Simulation summary

a CuPr3Si2(101) slab [Pnma, No. 62] was studied in RPBE (remark: on (101), with the saddle 0.47 eV below the gas), where its activation barrier E_a for dissociating gaseous N2 on the surface, calculated with the RPBE functional equals 0.00 eV.
The (012) surface of ScHf3Si4 [Pm] was studied in RPBE (remark: on the ScHfSi2 side of (012), next to Hf, Sc and Si), where its activation barrier E_a for dissociating gaseous N2 on the surface, calculated with the RPBE functional equals 0.88 eV.
The (100) surface of bcc Fe [Im-3m] was studied in RPBE (remark: on (100)), where its activation barrier E_a for dissociating gaseous N2 on the surface, calculated with the RPBE functional equals 0.96 eV, its activation barrier E_a for N2(ads) dissociation calculated with the RPBE functional equals 1.14 eV, its RPBE transition-state energy for N2 dissociation equals 0.963 eV and its RPBE energy of N2 fragments coadsorbed on neighboring sites equals -1.62 eV.
an Ag2Al7Ca3(10-11) slab [R-3m, No. 166] was studied in RPBE (remark: on (10−11), next to Al and Ca), where its activation barrier E_a for dissociating gaseous N2 on the surface, calculated with the RPBE functional equals 0.74 eV.